DFT results

formula	space group	case	method	remark	maximum zone-center phonon frequency (no LO-TO splitting) [cm-1]
Ba₂LaTaO₆	C2/m, monoclinic	(001) in-plane biaxial strain of -2%	r2SCAN+D3(BJ)	without LO-TO splitting	802
Cs₃K₂AgSb₂	R3̄m, rhombohedral	(0001) in-plane biaxial strain of -3%	HSE06	without LO-TO splitting	171
In₃AlP₂Sb₂	Pmm2, orthorhombic	-	PET-MAD-S 1.6 (machine-learned potential)	without LO-TO splitting	360
CdZn3Se3Te	P3m1	-	r²SCAN	without LO-TO splitting	225
Tl3BiSe4	I4/mmm	-	GGA-PBEsol	without LO-TO splitting	125
V₃Zn	Pm3̄n, cubic	using the V₃Au cell parameters	GGA-PBEsol	without LO-TO splitting	231
SrMgSF₂	P4mm, tetragonal	-	PET-MAD-S 1.6 (machine-learned potential)	without LO-TO splitting	394
K₃Na₆As₂P	Immm, orthorhombic	(010) biaxial strain, ε_∥ = +3%, ε_⊥ = 0	GGA-PBEsol	without LO-TO splitting	195